Simulation summary

HSE06 hybrid DFT gives the (100) facet of Ir$_8$Cu (I4/mmm) (8.1 Å slab) a density of states within about 0.2 eV of the Fermi level of 0.848 states/eV per atom.

optB86b-vdW predicts that a film, in (101) orientation, of PdAuAl$_4$ (parent-cubic {111} orientation, thickness of about 14 Å, with replacement of the outermost aluminum by indium) has a density of states within about 0.2 eV of the Fermi level of 0.389 states/eV per atom.

DFT (PBEsol) predicts that the (101) facet of VMo$_4$Ge$_3$ (I4/mcm) (6.5 Å slab) has a density of states within about 0.2 eV of the Fermi level of 0.753 states/eV per atom.

SG4 gives the (100) facet of Au$_4$Ag$_5$In (C2/m) (21.7 Å slab) (remark: doubtful) a density of states within about 0.2 eV of the Fermi level of 0.255 states/eV per atom.

HSE06 hybrid DFT gives the (010) surface of NbW3Mo2 (Imma) (9.5 Å film) a density of states within about 0.2 eV of the Fermi level of 0.602 states/eV per atom.

r2SCAN+SOC gives the (110) surface of TiNb2Ru3 (P4/mmm) (8.6 Å film) a density of states within about 0.2 eV of the Fermi level of 0.742 states/eV per atom.

DFT (PBEsol) predicts that the (10-10) facet of Sc$_3$Ru$_3$Ge$_2$Si (P-62m) (12.0 Å slab) has a density of states within about 0.2 eV of the Fermi level of 0.515 states/eV per atom.

HSE06 hybrid DFT predicts that the (001) facet of Ni$_2$Cu (I4$_1$/amd) (15.7 Å slab) has a density of states within about 0.2 eV of the Fermi level of 0.173 states/eV per atom and a largest spin moment on one atom of 0.944 μB.

r2SCAN+D3(BJ)-ATM predicts that the (110) surface of WPd2Ag (P4/mmm) (7.9 Å film) has a density of states within about 0.2 eV of the Fermi level of 0.540 states/eV per atom.

r2SCAN+rVV10 predicts that the (100) facet of V$_3$Ru$_4$Ni (I4/mmm) (4.2 Å slab) has a density of states within about 0.2 eV of the Fermi level of 1.328 states/eV per atom.

SOGGA predicts that the (110) facet of ordered Hf$_{0.2}$Zr$_{0.8}$Zn (P4/mmm) (9.3 Å slab) has a density of states within about 0.2 eV of the Fermi level of 0.900 states/eV per atom.

r2SCAN+rVV10 predicts that the (0001) facet of CoAl$_3$ (P6$_3$/mmc) (11.2 Å slab) has a density of states within about 0.2 eV of the Fermi level of 0.550 states/eV per atom.

r2SCAN+SOC gives the (11-20) facet of BaCu$_2$Si (P6$_3$/mmc) (10.3 Å slab) (remark: doubtful) a density of states within about 0.2 eV of the Fermi level of 0.295 states/eV per atom.

HSE12s gives the (110) facet of MgAg$_2$Cu (Fm-3m) (11.1 Å slab) a density of states within about 0.2 eV of the Fermi level of 0.284 states/eV per atom.

HISS gives the (311) facet of L12 ScRh$_3$ (4.7 Å slab) a density of states within about 0.2 eV of the Fermi level of 0.701 states/eV per atom.

r2SCAN meta-GGA gives a film, in (010) orientation, of MoPt$_2$Si$_2$Ge (film thickness ~9 Å, plane indexed on the ordered lattice) a density of states within about 0.2 eV of the Fermi level of 0.471 states/eV per atom.

r2SCAN meta-GGA gives BaZn$_2$Al (R-3m) a density of states within about 0.2 eV of the Fermi level of 0.606 states/eV per atom and a mean Fermi velocity of 5.299 10⁵ m/s.

DFT (PBEsol) predicts that the (11-20) facet of UCuGa (P6$_3$/mmc) (6.9 Å slab) has a density of states within about 0.2 eV of the Fermi level of 1.649 states/eV per atom, a spin polarisation near the Fermi level of 46.47 % and a largest spin moment on one atom of 2.206 μB.

vdW-DF-C09 gives the (10-10) facet of Y$_3$IrAg$_2$ (P-3m1) (17.1 Å slab) a density of states within about 0.2 eV of the Fermi level of 0.731 states/eV per atom.

r2SCAN+SOC predicts that TaW3N4 (P-6m2) has a density of states within about 0.2 eV of the Fermi level of 0.442 states/eV per atom.

r2SCAN+rVV10 predicts that Ni$_3$Cu$_7$ (C2/m) has a density of states within about 0.2 eV of the Fermi level of 0.578 states/eV per atom.

MGGAC gives YZrAs (I4/mmm) a density of states within about 0.2 eV of the Fermi level of 0.852 states/eV per atom.

DFT (PBEsol) predicts that the (100) facet of MgLaCu$_2$Al (I-4m2) (4.1 Å slab) (remark: doubtful) has a density of states within about 0.2 eV of the Fermi level of 1.060 states/eV per atom.

HSE06 hybrid DFT predicts that the (110) surface of MgLa3Al2 (P4/mmm) (10.6 Å film) has a density of states within about 0.2 eV of the Fermi level of 0.680 states/eV per atom.

vdW-DF-cx gives the (100) surface of LaPdGeN (P4/nmm) (7.9 Å film) a density of states within about 0.2 eV of the Fermi level of 0.469 states/eV per atom.

rMS-RPBEl gives the (101) facet of Hf$_4$NiSi (P4/mcc) (8.0 Å slab) a density of states within about 0.2 eV of the Fermi level of 0.939 states/eV per atom.

BEEF-vdW predicts that a film, in (001) orientation, of MnNi$_2$ (thickness ≈ 11 Å, indexed as {100} in the underlying cubic cell) has a density of states within about 0.2 eV of the Fermi level of 0.966 states/eV per atom, a spin polarisation near the Fermi level of 19.58 % and a largest spin moment on one atom of 3.720 μB.

AM05 predicts that the (110) surface of Ru5GeSi4 (P4/mmm) (6.2 Å film) has a density of states within about 0.2 eV of the Fermi level of 0.545 states/eV per atom.

HSE06 hybrid DFT predicts that the (010) surface of Pd3CuGa2 (Ibam) (6.6 Å film) has a density of states within about 0.2 eV of the Fermi level of 0.234 states/eV per atom.

HSEsol gives the (10-11) facet of GdGa$_2$ (P6/mmm) (10.8 Å slab) a density of states within about 0.2 eV of the Fermi level of 0.364 states/eV per atom, a spin polarisation near the Fermi level of -6.62 % and a largest spin moment on one atom of 7.157 μB.

optPBE-vdW gives the (110) facet of AuZnGe (F-43m) (6.4 Å slab) a density of states within about 0.2 eV of the Fermi level of 0.330 states/eV per atom.

N12 gives the (110) facet of YHf$_4$Ru$_5$ (P4/mmm) (9.1 Å slab) a density of states within about 0.2 eV of the Fermi level of 0.786 states/eV per atom.